| formula | space group | functional | result |
|---|---|---|---|
| Ba5Sb2OS | P4/mmm | r2SCAN+rVV10 | electron occupation of the 5p subshell per barium atom 5.9; occupied Ba 5p band center relative to the valence band maximum -13.45 eV; electron occupation of the 5s subshell per antimony atom 1.8; occupied Sb 5s band center relative to the valence band maximum -7.85 eV; electron occupation of the 5p subshell per antimony atom 4.9; occupied Sb 5p band center relative to the valence band maximum -1.05 eV |
| barium rhodium tin antimonide (Ba2Rh4Sn3Sb) | P-4m2 | DFT-r2SCAN | electron occupation of the 5p subshell per barium atom 6.0; DOS-weighted average of E − EF over occupied Ba 5p states -13.32 eV; electron occupation of the 4d subshell per rhodium atom 8.6; DOS-weighted average of E − EF over occupied Rh 4d states -2.25 eV; electron occupation of the 5s subshell per tin atom 1.5; DOS-weighted average of E − EF over occupied Sn 5s states -7.65 eV |